Calculations on Sn₄S₅Te₃ (space group No. 8) with DFT (PBE) (remark: doubtful: it includes the strain energy of another functional's geometry) yield a heat of formation of -0.18 eV/atom.

Calculations on α-GaPO4 (space group P3121) with DFT (PBEsol) yield a heat of formation of -2.21 eV/atom. As measured, it has a formation enthalpy of -1413 kJ/mol (trigonal).